Computed values

Formula & Space group & System & Functional & Remark & Result \\
\hline
willemite-II Si3N4 & - & boron at the silicon position, 1 in 12 & DFT-LDA & - & total spin moment per cell 0.992 μ_B; maximum atom-resolved spin moment 0.038 μ_B \\
GeSi5N8 & #6 & neutral silicon vacancy (site 4 of 5), 28-atom cell & DFT (PBE) & - & total spin moment per cell 4 μ_B \\
Mg2SnSiN4 & #82 & neutral magnesium vacancy (site 2 of 2), 32-atom cell & DFT-LDA & - & total spin moment per cell 2 μ_B; maximum atom-resolved spin moment 0.523 μ_B \\
γ-Ge3N4 & - & carbon at the nitrogen position, 1 in 16 & PBE+D3(BJ) & doubtful & total spin moment per cell 0.500 μ_B; maximum atom-resolved spin moment 0.220 μ_B \\
WS2 & - & phosphorus at the sulfur position in a sheet, 1 in 24 & DFT (PBEsol) & doubtful & total spin moment per cell 0.353 μ_B; maximum atom-resolved spin moment 0.031 μ_B \\
MgZnSe2 & #186 & antimony at the magnesium position, 12.5% Sb & DFT (PBEsol) & doubtful: the moment doesn't fit the electron count, so bands are partly filled on this k-mesh & total spin moment per cell 0.890 μ_B; maximum atom-resolved spin moment 0.189 μ_B \\
Si2CO6 & #5 & nitrogen at the carbon position, 1 in 4 & DFT (PBE) & doubtful & total spin moment per cell 1 μ_B \\
Zn3InGaO6 & #160 & neutral zinc vacancy (site 2 of 3), 33-atom cell & DFT (PBEsol) & doubtful: the moment doesn't fit the electron count, so bands are partly filled on this k-mesh & total spin moment per cell 1.84 μ_B; maximum atom-resolved spin moment 0.288 μ_B \\
Ag2Ti3TeP6O24 & #146 & neutral titanium self-interstitial, 36-atom cell & DFT (PBEsol) & - & total spin moment per cell 4 μ_B \\
GaAl2N3 & #156 & neutral nitrogen vacancy (site 4 of 6), 48-atom cell & PBEsol+D3 & doubtful & total spin moment per cell 0.241 μ_B; maximum atom-resolved spin moment 0.043 μ_B \\
ZrTi3O8 & C222 & neutral O vacancy (site 3 of 3), 36-atom cell & r2SCAN meta-GGA & doubtful & total spin moment per cell 1.929 μ_B \\
Bi2O2S & I4/mmm & P substituting for O, 1 in 10 & DFT (PBE) & doubtful & total spin moment per cell 0.410 μ_B; maximum atom-resolved spin moment 0.066 μ_B \\
In5AlN6 & #156 & neutral indium vacancy (site 1 of 5), 36-atom cell & r2SCAN meta-GGA & - & total spin moment per cell 3 μ_B \\
NiFeSb & #160 & neutral antimony vacancy, 24-atom cell & DFT (PBEsol) & doubtful: the moment doesn't fit the electron count, so bands are partly filled on this k-mesh & total spin moment per cell 0.553 μ_B; maximum atom-resolved spin moment 2.991 μ_B \\
LiBiO3 & R-3c & N substituting for O, 8.33% N & LAK & - & total spin moment per cell 1 μ_B; maximum atom-resolved spin moment 0.772 μ_B \\
CsNiCl3 & #194 & copper at the nickel position, 25% Cu & DFT-LDA & - & total spin moment per cell 5 μ_B; maximum atom-resolved spin moment 1.377 μ_B \\
NaBiTi2O6 & #146 & neutral titanium vacancy (6-fold site), 30-atom cell & DFT (PBE) & - & total spin moment per cell 2 μ_B; maximum atom-resolved spin moment 0.764 μ_B \\
cubic InAs & #216 & neutral indium on the arsenic site, 32-atom cell & DFT (PBEsol) & doubtful: the moment doesn't fit the electron count, so bands are partly filled on this k-mesh & total spin moment per cell 0.961 μ_B; maximum atom-resolved spin moment 0.127 μ_B \\
W3Se5S & - & Br substituting for Se (site 2 of 3) in a sheet, 1 in 20 & HSE06 hybrid DFT & - & total spin moment per cell 1 μ_B; maximum atom-resolved spin moment 0.132 μ_B \\
Hf2ZrTiO8 & #35 & neutral lithium at an interstitial site, 24-atom cell & DFT (PBEsol) & - & total spin moment per cell 1 μ_B; maximum atom-resolved spin moment 0.508 μ_B \\
In3AlN4 & #6 & carbon at the nitrogen position (next to 1 Al and 3 In), 1 in 16 & r2SCAN meta-GGA & - & total spin moment per cell 1 μ_B; maximum atom-resolved spin moment 0.290 μ_B \\
CaMg4Y & #216 & manganese at the magnesium position, 1 in 16 & optB88-vdW & doubtful & total spin moment per cell 3.966 μ_B \\
Ga3AlAs4 & Amm2 & neutral As vacancy (next to 2 Al and 2 Ga), 32-atom cell & DFT (PBEsol) & doubtful & total spin moment per cell 0.221 μ_B; maximum atom-resolved spin moment 0.024 μ_B \\
ScInN2 & #166 & neutral nitrogen vacancy, 28-atom cell & PBE+rVV10L & doubtful & total spin moment per cell 0.331 μ_B; maximum atom-resolved spin moment 0.031 μ_B \\